Formula  Space group  Functional  Mass density [g/cm3]  Mean nearest-neighbour distance [Å]  a-axis lattice constant [Å]  Lattice constant b [Å]  c-axis lattice parameter [Å]  β (conventional cell) [degrees]
monoclinic InBAlAs3  Cm  r²SCAN  4.959  2.251  12.95  3.846  5.632  115.7